First-principles data

According to PBE, Sn2HfZrO6 (space group P4/mmm) (on the lattice of Pb2HfZrO6) has a calculated bandgap of 1.79 eV.